Computed values

With HSE06, we obtain for N on O's site in La2Si2O7 in C2/m (site 2c at 0 0 0.5) a (+1/0) donor level above the valence band of 1.19 eV, a (+1/0) donor level below the conduction band of 5.04 eV, a (0/−1) acceptor level above the valence band of 2.41 eV and a (0/−1) acceptor level below the conduction band of 3.82 eV. Calculations on orthorhombic MnAl6(1 1 0) (outermost layer Al, subsurface 2 Al) with r²SCAN yield a Δz of surface Al (positive away from the slab center) of -0.25 Å. Calculations on the point defect P(Ga) in ordered Ga0.2Al0.8P in Imm2 with r²SCAN with HSE06 band edges yield a 300 K emission peak width (FWHM) for capture of a VBM hole by the +1 charge state of 0.29 eV. Calculations on LiScS2(10-11) in R-3m (outermost layer a half-occupied layer of Li, subsurface S, from the bulk band edges) with r²SCAN yield a VBM depth below vacuum of 5.70 eV. With HSE06, we obtain for the Al(Zr)–Cl(O) complex in baddeleyite (zirconium dioxide) (remark: the host may rearrange around Al_Zr–Cl_O(+4)) a metastable (+4/+3) transition level above the valence band of 1.27 eV and a metastable (+4/+3) transition level below the conduction band of 3.94 eV. Calculations on the (001) surface of Ba2SmCu3O6 in P4/mmm (ending in Ba over O and, on the other side, ending in Cu over 2 O) with r²SCAN yield an avg. surface energy γs of 1.31 J m-2 and a mean direction-averaged surface stress (tensile positive) of 1.7 N/m. Calculations on the (11-20) surface of MgZnTeSe in R3m (ending in MgZnTeSe over MgZnTeSe, from the bulk band edges) with HSE06 yield a VBM depth below vacuum of 5.84 eV. With r²SCAN, we obtain for CaIrIn2Ga2(1 0 1) in Pmma (outermost layer a half-occupied layer of Ga, subsurface Ca) a specific surface energy of 1.04 J m-2. With r²SCAN with HSE06 band edges, we obtain for the point defect H(i) in La2GaN3 in C2/c (at the defect's most favorable μ limit) (remark: further charges may be stable) a charge-state +1 formation energy (EF at the VB maximum) of -0.72 eV and a charge-state -1 formation energy (EF at the VB maximum) of 2.87 eV. Calculations on Li2CoSnS4(0 1 1) in Pc (outermost layer 0.5 Li (out of LiS), subsurface S, from the bulk band edges) with r²SCAN yield a conduction band minimum below the vacuum level of 4.17 eV. With r²SCAN with HSE06 band edges, we obtain for the point defect V(Na) in sodium metaphosphate (NaPO3) in P-1 (2i site at (0.06, 0.25, 0.28)) (remark: further charges may be stable) an E_ZPL (electron capture, initial charge 0) of 4.96 eV, a dFC (electron capture, initial charge state 0) of 1.56 eV, a mean phonon energy Eph for capture of an electron by the 0 charge state of 92 meV, a lower bound on the Huang–Rhys factor S for electron capture in charge state 0 of 17.0, a classical ΔEb for nonradiative electron capture at charge 0 of 1.86 eV and an emission maximum assuming radiative electron capture by a center of charge 0 of 3.41 eV. Calculations on the point defect F(Se) in Mg2ZnSe2S in Cmc21 with r²SCAN with HSE06 band edges yield a 300 K emission peak width (FWHM) for capture of a VBM hole by the 0 charge state of 0.60 eV. With r²SCAN, we obtain for the Si(La)–H(i) complex in hexagonal lanthana a pairing energy for Si(La)^• + H(i)^• ⇌ (Si(La)–H(i))^•• (positive if bound) of 0.81 eV, a pairing energy for Si(La)^• + H(i)′ ⇌ (Si(La)–H(i))^× (positive if bound) of 0.38 eV and a pairing energy for Si(La)′ + H(i)′ ⇌ (Si(La)–H(i))′′ (positive if bound) of 0.24 eV. With r²SCAN, we obtain for the (001) surface of BaRhGe3 in I4mm (ending in Rh over 2 Ge) a vacuum work function of 4.75 eV. With PBE0, we obtain for the Al(Hf)–Mg(Hf) complex in baddeleyite-type hafnia (remark: the host may rearrange around Al_Hf–Mg_Hf(-1)) a pairing energy for Al(Hf)′ + Mg(Hf)^× ⇌ (Al(Hf)–Mg(Hf))′ (positive if bound) of 1.10 eV. With r²SCAN with HSE06 band edges, we obtain for Li on Zn's site in MgZnS2 in P-4m2 (in the growth that favours it most) (remark: further charges may be stable) a charge-state +1 formation energy (EF at the VB maximum) of 1.39 eV, a charge-state 0 formation energy (EF at the VB maximum) of 1.15 eV and a charge-state -1 formation energy (EF at the VB maximum) of 1.98 eV.